DFT results

According to PBEsol, Reuss's bound at 300 K, SmTcPO [P4/nmm, no. 129] has a Reuss bulk modulus at 300 K by PBEsol of 108 GPa.
At the PBEsol, Reuss's bound at 300 K level, elpasolite-type K2LiFeF6 [Fm-3m] shows a Reuss bulk modulus at 300 K by PBEsol of 41.2 GPa.